First-principles data

| compound | case | theory | remark | ¹⁷O NMR quadrupolar coupling parameter C_Q [MHz] |
|---|---|---|---|---|
| a-InGaZnO$_{4}$ obtained at a quenching rate of 3 K ps⁻¹ | O atom (bonded to 1 In, 1 Ga and 2 Zn at 1.83 to 2.13 Å), defect-free, quenched sample 5 | LAK on r2SCAN geometries | such values missed their lab check; a learned potential made the glass; the sign means little, as η is near 1 | -2.25 |